compound & symmetry & case & method & result \\
\hline
ScIn2GaO6 & R3 & +1% uniaxial strain along [1-100] & SevenNet-l3i5+D3(BJ) (machine-learned potential) & strain energy 0.684 meV/atom; uniaxial stress (tension positive) 1.857 GPa \\
GeSi3O8 & P3m1 & - & PBE & electron effective mass m* 0.65 m₀ \\